DFT results

Task: estimate the r²SCAN on HSE06 geometries result for C on O's site in HfO2 (space group Pca21) (charge +3, spin 1/2, on the O site with 4 Hf at a mean 2.18 Å, about C1 symmetry, nucleus: Hf with 6 O at 2.02 to 2.32 Å and 1 C at 2.25 Å, 2.25 Å from the atom with the most spin) (remark: the electron may be partly the host's own; the isotropic part lacks core polarization).
Answer: isotropic component of the ¹⁷⁷Hf hyperfine tensor 49.2 MHz and ¹⁷⁷Hf anisotropic hyperfine parameter b (A∥ = a + 2b) 10.5 MHz

Q: What does LDA give for wz-GaN with a cation-site Y concentration of 16.7% ((0001) film, equibiaxial strain -2%, one SQS realization (Ga40Y8N48), single polarization domain) (remark: not checked against measurements)?
A: The elastic constant C11 is 308 GPa, the elastic constant C12 is 156 GPa, the elastic constant C13 is 128 GPa, the elastic constant C33 is 324 GPa and the elastic constant C44 is 66 GPa.

Task: estimate the HSE06-D3(BJ)//r²SCAN+rVV10 result for the reaction O-ZnEt* + O3 → O-Zn(OOOEt)* (oxidant's insertion; following O-H* + ZnEt2 → O-ZnEt* + C2H6; the grafted Zn is bonded to one O and one OH of the surface) on hydroxylated wz-ZnO(0001) with 5.6 bridging OH per nm² (periodic surface cell, 1.08 nm²) (remark: not checked against measurements; one determinant describes ozone poorly; the polar slab has an unscreened field).
Answer: ETS − E(separated reactants) -1.09 eV and reverse activation energy 2.06 eV

Q: What does r²SCAN+rVV10 give for the etch step HCl(g) → Cl (on 3 Cu) + H (on 3 Cu) (HCl breaking its H-Cl bond) on bare Cu(111) (0.88 nm² cell)?
A: The Cl-H separation at the saddle point (bond broken in the reaction) is 1.57 Å and the lower bound on the imaginary frequency of the transition state is 700 cm^-1.

Q: What does HSE06 on r²SCAN geometries give for an O atom (bonded to 1 In, 2 Ga and 1 Zn; 3.45 Å from the defect) at an O vacancy holding two H (charge +2; as one H on metal and a hydroxyl; the missing O was bonded to 2 In, 1 Ga and 1 Zn; nearest metals Ga at 2.0 Å, In at 2.2 Å, Zn at 2.5 Å, In at 2.5 Å and Zn at 3.2 Å) in InGaZnO4 in the amorphous state (remark: such values missed their lab check; a learned potential made the glass)?
A: The oxygen-17 quadrupolar coupling C_Q is -2.90 MHz.

Task: estimate the HSE06 result for oxygen vacancy (V_O) in the vicinity of the Al2O3/GaN(0001) interface (interface 2 between GaN (N face, (000-1)) and amorphous Al2O3, 3.8 Å into the Al2O3, 4 Al nearest neighbours) (remark: one site in one model; shallow levels aren't counted; a lower structure may be missing).
Answer: lowest-energy charge state over the entire GaN bandgap 2 e

Task: estimate the r²SCAN+rVV10//rev-vdW-DF2 result for the reaction Rh(Me-amd)(CO)* → Rh(CO)* + Me-amd* on Rh(111) (Me-amd: N,N'-dimethylacetamidinate) (remark: this method puts whole depositions too far uphill; the slab's lower magnetic state isn't used).
Answer: surface reaction energy ΔE, each adsorbate in its own cell 0.54 eV

Task: estimate the HSE06 result for an O vacancy near the interface of SiO2 on both polar faces of 4H-SiC (depth 0.9 Å from interface 1 into amorphous SiO2, 4H-SiC Si face (0001)) (remark: one site in one model; a metastable level; this method missed its lab check).
Answer: (+2/+1) charge transition level above the VBM of 4H-SiC 0.94 eV

Q: What does HSE06-D3(BJ)//r²SCAN+rVV10 give for the reaction O-[C3H9Si]* + MoCp2H2 → O-MoH(C5H5)2* + [C3H9Si]H (MoCp2H2 = bis(cyclopentadienyl)dihydridomolybdenum) at a full inhibitor layer of (dimethylamino)trimethylsilane (bound by SiMe3(NMe2) + H* → SiC3H9* + C2H7N; 2.7 per nm²) on amorphous Al2O3 with 7.2 OH per 100 Å² of surface (simulation cell cross-section 1.11 nm²) (remark: not checked against measurements; one patch of a glass that a learned potential made; the slab has a lower form)?
A: The energy change of reaction from isolated reactants to adsorbed products is 1.14 eV and the ΔE, separated reactants → separated products is 1.58 eV.

Q: What does r2SCAN give for substitutional Cu on the Ti site in cubic perovskite O3SrTi?
A: The shortest Cu–O bond length, q = -1 is 1.98 Å, the Cu displacement from the ideal lattice site, charge state -1 is 0.00 Å, the shortest Cu–O bond length, q = -3 is 2.01 Å and the Cu displacement from the ideal lattice site, charge state -3 is 0.08 Å.

Task: estimate the PBEsol result for polar orthorhombic (Pca21) ZrO2 with Er on 6.25% of the cation sites and compensating vacancies on 1.56% of the O sites ((001) film at -2% biaxial strain, one quasi-random Zr30Er2O63 cell, single domain, axis 1 the long one and 3 along the polarization as counted from fluorite) (remark: not checked against measurements).
Answer: elastic constant C11 405 GPa, elastic constant C22 370 GPa, elastic constant C33 391 GPa, elastic constant C23 143 GPa, elastic constant C13 137 GPa and elastic constant C12 192 GPa

Task: estimate the r2SCAN result for the Σ33 (441)[1-10] symmetric tilt grain boundary in rock-salt MgO.
Answer: largest interstitial void radius, measured to the nearest nucleus 1.87 Å

Task: estimate the HSE06 result for polar orthorhombic (Pca21) ZrO2 with Y on 6.25% of the cation sites, compensating vacancies on 1.56% of the O sites and uncompensated vacancies on 3.12% of the O sites (stress-free, one quasi-random Zr30Y2O61 cell) (remark: not checked against measurements).
Answer: ⟨ε^S⟩, static relative permittivity 25.4, one third of the trace of the optical dielectric tensor 4.95, εa at fixed strain (static, long axis) 21.3, constant-strain static dielectric constant, b-axis component 26.5 and static dielectric constant along the polar c axis at fixed strain 28.4

Task: estimate the ωB97M-V/SMD//B3LYP-D4 result for the Si-N cleavage reaction in the SiN_x wet etch by aqueous HCl (model cluster Si(NH2)3-NH2) (microsolvated by 3 additional H2O, c(preassociated etchant) = 1 mol/L, direct path without an adduct) (remark: this method missed its lab check; a lower path may exist; ωB97M-V's Si-N barriers are far below those from measured etch rates).
Answer: free energy of activation ΔG_act (25 °C, max. rise from reactants or any prior minimum) 49.5 kJ mol⁻¹ and log10 of the per-bond transition state theory rate in s⁻¹ at 25 °C with 1 M preformed etchant complex 4.1

Task: estimate the RPBE on rescaled r²SCAN geometries result for a freestanding (100) thin film (t = 0.71 nm) of CoSi2 (space group #225) (5 atomic layers thick, Si-terminated top and bottom, top side covered with 7.1 ordered O adatoms per nm²) (remark: not checked against measurements).
Answer: E_ads per O atom (vs. ½ O2, negative = exothermic, ZPE excluded) -2.84 eV

Q: What does HSE06 on r²SCAN geometries give for a Zn atom (bonded to 4 O at 1.92 to 2.08 Å) in amorphous oxide with a metal composition of In:Ga:Zn = 1:1:4 (pristine structure from quench run 2) (remark: such values missed their lab check; a learned potential made the glass)?
A: The ⁶⁷Zn C_Q is 29.9 MHz.

Task: estimate the transition-state theory with Eckart tunneling on ωB97M-V//ωB97X-D3(BJ) result for the gas-phase silylation SiHCl3 + SiHCl3 → SiHCl2SiCl3 + HCl (remark: not checked against measurements).
Answer: log10(k∞/cm³ molecule⁻¹ s⁻¹) at 100 °C -53.7, log10(k∞/cm³ molecule⁻¹ s⁻¹) at 200 °C -45.5, log10(k∞/cm³ molecule⁻¹ s⁻¹) at 300 °C -40.0 and log10(k∞/cm³ molecule⁻¹ s⁻¹) at 400 °C -36.2

Q: What does r²SCAN+rVV10 give for a Pca2_1 ZrO2 (001) slab in vacuum (4 cation layers) (c-axis polarization, per 27 Å² cell: 1 extra F⁻ on the positive side, 1 F in place of O on the negative side) (remark: not checked against measurements)?
A: The average bond length d_avg in cation layer 1 counted from the face on the positive side of the polarization is 2.075 Å, the average bond length d_avg in cation layer 2 counted from the face on the positive side of the polarization is 2.157 Å, the average bond length d_avg in cation layer 3 counted from the face on the positive side of the polarization is 2.148 Å and the average bond length d_avg in cation layer 4 counted from the face on the positive side of the polarization is 2.101 Å.

Task: estimate the HSE06 result for tetragonal P42/nmc ZrO2 co-doped with Sc on 3.12% of cation sites and Cl on 1.56% of anion sites (σ = 0, single SQS configuration, Zr31ScO63Cl) (remark: not checked against measurements; the tetragonal cell is distorted, and is tetragonal only on average).
Answer: one third of the trace of the optical dielectric tensor 4.62

Task: estimate the r²SCAN+rVV10//rev-vdW-DF2 result for the dissociation of adsorbed Ti(C2H5)F3 into adsorbed TiF3 and C2H5 on the Al-terminated Al3Ti(110) surface (remark: the same calculation in rev-vdW-DF2 missed its lab check).
Answer: forward barrier Ea,fwd, referenced to the adsorbed reactant 0.96 eV

Task: estimate the binary-encounter-Bethe (BEB) theory on Hartree-Fock orbitals with an ωB97M-V threshold result for gaseous TiCl(OMe)3 (name: chlorotrimethoxotitanium) (remark: not checked against measurements; Hartree-Fock's electronic state may differ from DFT's).
Answer: total electron-impact ionization cross section Q_ion(100 eV) 18.5 Å², total electron-impact ionization cross section Q_ion(200 eV) 15.3 Å², total electron-impact ionization cross section Q_ion(500 eV) 9.25 Å² and total electron-impact ionization cross section Q_ion(1000 eV) 5.68 Å²

Task: estimate the r2SCAN result for an O atom (bonded to 2 In and 1 Zn; 3.71 Å from the defect) at an O vacancy holding one H (charge -1; as H on metal; the missing O was bonded to 3 In and 1 Zn; nearest metals Zn at 1.8 Å, In at 2.2 Å, In at 2.7 Å, In at 2.8 Å and In at 3.4 Å) in amorphous oxide with a metal composition of In:Ga:Zn = 2:1:1 (remark: such values missed their lab check; a learned potential made the glass; it may ionize in a larger cell; metals trap two of the electrons, and in HSE06 such forms are almost never as stable as charge +1).
Answer: oxygen-17 quadrupolar coupling C_Q -2.08 MHz and electric-field-gradient (EFG) asymmetry η 0.20

Task: estimate the HSE06-D3(BJ)//r²SCAN+rVV10 result for the ligand transfer F* + SiHCl(CH3)2 → Cl* + SiHF(CH3)2, which hands Cl to a top Zr atom (originally bonded to 6 F) on (-111) crystal plane of beta-phase ZrF4, as a surface (1.80 nm^2 surface supercell) (remark: r2SCAN+rVV10 missed its lab check on barriers; the barrier may be largely the molecule's release from another site).
Answer: activation barrier relative to the adsorbed state 1.02 eV, ETS − E_separated reactants 0.35 eV, energy barrier of the back reaction from the adsorbed products 0.86 eV and overall activation barrier including product desorption (maximum energy increase from any state to a subsequent one) 1.02 eV

Q: What does r2SCAN give for an O atom (bonded to 3 In; 2.10 Å from the defect) at an O vacancy (charge +2; the missing O was bonded to 3 In and 1 Zn; nearest metals In at 2.1 Å, Zn at 2.5 Å, In at 2.6 Å, In at 2.6 Å and In at 3.5 Å) in amorphous indium zinc oxide with an atomic In:Zn ratio of 1:1 (remark: such values missed their lab check; a learned potential made the glass; includes a lasting rearrangement of the glass)?
A: The oxygen-17 quadrupolar coupling C_Q is 4.76 MHz and the electric-field-gradient (EFG) asymmetry η is 0.48.